DFT results

compound	symmetry	system	method	result
monoclinic ordered Cs0.5KRb0.5AuP	Pm	ε_biax = -2% in the (001) plane	HSE06	unit-cell edge length a 6.200 Å; lattice constant b 6.364 Å; c 6.562 Å; density 5.042 g/cm³; ⟨dNN⟩ 2.912 Å; shortest center-to-vertex distance in the Rb coordination polyhedron 3.449 Å
K3ScCl6	R-3	-	HSE06	unit-cell edge length a 7.727 Å; c 18.09 Å; density 1.997 g/cm³; ⟨dNN⟩ 2.692 Å; shortest center-to-vertex distance in the Cl coordination polyhedron 2.499 Å; d_max from Cl to its first coordination shell 2.499 Å
Cs2Sn2Cl5I	Amm2	+1% biaxial strain in the (001) plane	HSE06	unit-cell edge length a 5.677 Å; lattice constant b 12.05 Å; c 11.44 Å; density 3.427 g/cm³; ⟨dNN⟩ 2.919 Å; shortest center-to-vertex distance in the Cs coordination polyhedron 3.585 Å
hexagonal FrLuSe2	P6_3/mmc	-	r2SCAN	unit-cell edge length a 4.175 Å; c 16.97 Å; density 7.207 g/cm³; ⟨dNN⟩ 3.045 Å